Within r²SCAN+rVV10, the etch step (*O)SiF3 + CF3(g) → *O• + SiF3(CF3)(g) (CF3• breaking the last Si-O back bond, from the Si side; once the site has reacted with 1 HF) on non-crystalline SiO₂ with 4.1 F atoms per square nanometre (at a site where one Si atom starts bonded to F at 1.56, F at 1.56, F at 1.57, O at 1.60 Å, 1.45 nm² cell) (remark: one patch of a glass that a learned potential made; one site of one small amorphous model; the surface is metastable, as it has a lower form) is found to have a Si-C separation at the saddle point (bond formed in the reaction) of 1.97 Å, a Si-O separation at the saddle point (bond broken in the reaction) of 2.26 Å and a lower bound on the imaginary-mode wavenumber of the transition state of 186 cm-1.